Computed values

Calculations on the reaction Al(dmae)3* → Al(dmae)3(g) (dmae = 2-dimethylaminoethoxide) at the added Al atom (originally bonded to 5 F) on α-AlF3(01-12) with one extra AlF3 formula unit (1.92 nm² supercell) with rev-vdW-DF2//r2SCAN+rVV10 (remark: not checked against measurements) yield a desorption energy of the etch product of 4.22 eV.